crystal; space group; case; functional; remark; result
dimerized Si(100)-(2×1), θ(H) = 1 ML, one H on every dimer atom; -; reaction Si-H* + Sb(NMe2)3 → Si-Sb(NMe2)2* + HNMe2 (ligand exchange on a hydrogen-ended surface), surface supercell of 1.18 nm²; rev-vdW-DF2//r2SCAN+rVV10; not checked against measurements; "reactant adsorption energy (negative if bound) -0.57 eV; E_rxn (separated products vs. separated reactants) -0.69 eV; reaction energy to the adsorbed product state, referenced to the separated reactants, before desorption -0.58 eV"
AlN(10-10), with one NH2 on each top Al and one H on each top N; -; "surface N atom (bonded to 2 H, and to W of the adsorbate; 2.7 Å above the adsorbate-free surface's top heavy atom) beside reacted WF6 (split into F5H2NW (with NH2 from the slab, on N) and F (on Al)), coverage 1.08 per nm²"; PBEsol ΔSCF on r2SCAN+rVV10 geometries; "its lab check passed, but had no case like this; other products may be lower; less sure, as electrons probably drifted into a level that the hole pulls down"; "binding energy Eb of the nitrogen 1s level with respect to the vacuum level of the surface without adsorbates (calibrated to one measured line) 402.85 eV; N 1s relative binding energy (substrate line set to zero) 1.91 eV"
Zn2SnO4 (P4122) doped with W on 3.12% of the Zn sites (7.7×10²⁰ cm⁻³); -; periodic supercell, dopant charge state q = 0, site next to 6 O, undoped r2SCAN cell parameters, site point group 2, SOC not included; r²SCAN; "not checked against measurements; one dopant per cell can't show mixed charge states"; number of free electrons donated by each dopant atom 1
tantalum metal; Im-3m; Ni randomly substituted for Ta, 3.0 defects per 100 lattice sites, static lattice, directionally averaged; PBEsol + Kubo-Greenwood; -; "residual electrical resistivity 11.3 μΩ cm; ratio of residual resistivity ρ0 to defect content 3.8 μΩ cm per % of sites"
an antiparallel bilayer of H-WTe2 in AbA BaB stacking; -; sites lettered from the bottom, anions in capitals; rev-vdW-DF2; not checked against measurements; "wavenumber of the rigid-layer shear mode 16.4 1/cm; interlayer breathing mode frequency in the rigid-layer approximation 23.9 1/cm"
gallium(III) nitride; -; Mo_Ga defect, charge +1, spin 1, about C3v symmetry, nucleus: Mo with 4 N at 1.97 to 2.02 Å, part of the defect and with the most spin; HSE06; "transition-metal guests' couplings missed their lab check; the orbital term is left out, and may be large"; "⁹⁵Mo Fermi contact coupling 69.0 MHz; molybdenum-95 axial hyperfine coupling b (A∥ = a + 2b) -4.31 MHz"
amorphous multicomponent oxide with In, Ga and Zn cations in a mole ratio of 2:3:1; -; "O atom (bonded to 3 Ga; 3.64 Å from the defect) at an O vacancy with one H 3.9 Å away (charge -1; as H on metal; the missing O was bonded to 1 In, 2 Ga and 1 Zn; the metals nearest to the vacant site are Zn at 1.5 Å, Ga at 1.8 Å, Ga at 2.1 Å, Zn at 2.6 Å and In at 3.6 Å)"; r²SCAN; "such values missed their lab check; a learned potential made the glass; metals trap two of the electrons, and in HSE06 such forms are almost never as stable as charge +1"; "¹⁷O quadrupole coupling constant (C_Q) 5.04 MHz; ηQ 0.88"
pristine TiN(100); -; one impact of a neutral 50 eV Ar atom, incident at 75° from the normal, on a line that passes 1.24 Å from N at the top and 1.97 Å from Ti 0.2 Å below the top, slab at 0 K; r2SCAN molecular dynamics; one trajectory, not a mean; "kinetic energy of the remaining atoms at the end of the simulation (214 fs) 2.31 eV; increase in potential energy at the end of the 214 fs run 2.34 eV; energy extracted by the damping forces emulating the rest of the solid over the whole 214 fs run 1.58 eV"